ZnCd7SeTe7 (Pmm2, orthorhombic)
functional: GGA-PBEsol
cell volume per atom: 32.6 Å³ per atom

Ag2Al6As3PTe4 (Fmm2, orthorhombic)
functional: PET-OMat-S (machine-learned potential)
cell volume per atom: 26.9 Å³ per atom

ordered Ni3In0.5Al0.5 (P4/mmm, tetragonal)
functional: SevenNet-l3i5 (machine-learned potential)
cell volume per atom: 12.2 Å³ per atom

LiFePb2O6 (R3, rhombohedral)
functional: SevenNet-0 (machine-learned potential)
cell volume per atom: 12.7 Å³ per atom

Mo3S2Se4 (Cm)
functional: r2SCAN+D3(BJ)
cell volume per atom: 19.5 Å³ per atom

Au8Al (C2/m, monoclinic)
functional: GGA-PBEsol
cell volume per atom: 16.8 Å³ per atom

HfTiS3Se (Pm)
functional: rev-vdW-DF2
cell volume per atom: 21.1 Å³ per atom

ScZrIr2 (P4/mmm, tetragonal)
functional: r²SCAN
cell volume per atom: 17.2 Å³ per atom

AuO (C2/c)
functional: r²SCAN
cell volume per atom: 16.0 Å³ per atom

LaZnAs2 (P4/nmm)
functional: SevenNet-l3i5 (machine-learned potential)
cell volume per atom: 22.6 Å³ per atom

In5AlAs2P2Sb2 (Pm, monoclinic)
functional: SG4
cell volume per atom: 28.3 Å³ per atom

Au3AgZn4 (R-3m, rhombohedral)
functional: MACE-MPA-0 (machine-learned potential)
cell volume per atom: 16.1 Å³ per atom

MnFe3 (P4/mmm)
functional: MEAM (force field)
cell volume per atom: 11.8 Å³ per atom

Cu3O (P-31m, trigonal)
functional: MACE-MPA-0 (machine-learned potential)
cell volume per atom: 11.1 Å³ per atom

Ru2TaNbC3 (P-1, triclinic)
functional: PET-OMat-S (machine-learned potential)
cell volume per atom: 12.1 Å³ per atom

Ba2Au2Sn (Immm, orthorhombic)
functional: SevenNet-l3i5 (machine-learned potential)
cell volume per atom: 32.2 Å³ per atom